Computed values

Compound  Symmetry  System  Method  Remark  Result
monoclinic HfO2  P21/c  F on O's site next to a vacancy of O, on the O site with 4 Hf neighbours at a mean 2.20 Å and the O site with 3 Hf neighbours at a mean 2.08 Å, net spin 1 μB at charge +2 and 0 μB at charge +1, in a metastable form at charge +2  r2SCAN  the pair isn't bound at some charges; such barriers missed their lab check, and real ones can be far lower  Marcus capture barrier (electron capture at charge +2) 0.25 eV
c-Si  -  W in an interstitial position (W_{i}), total spin moment of 1 μB in the +1 charge state and 0 μB in the 0 charge state  HSE06  other motions may carry the capture; such barriers missed their lab check, and real ones can be far lower  Marcus capture barrier (electron capture at charge +1) 1.32 eV